Ga6N2P3As (P3m1), +2% biaxial strain in the (0001) plane; r2SCAN meta-GGA (remark: without LO-TO splitting); highest optical phonon frequency at Γ 616 1/cm
Lu3GaC (Pm-3m, no. 221); WC; D(E) averaged from about 0.2 eV below to about 0.2 eV above E_F 0.168 states/eV per atom
Cs2TeCl4IBr (I4mm, no. 107); r2SCAN+D3(BJ)-ATM; average volume per atom 35 A^3/atom
VGaCo2 (P4/mmm, no. 123); r2SCAN meta-GGA; volumetric mass density 8.419 g cm⁻³; avg. NN distance r_NN 2.481 Å; unit-cell parameter a 4.062 Å; cell length c 2.852 Å; mean bond length between the Co site and its 8 nearest neighbours 2.481 Å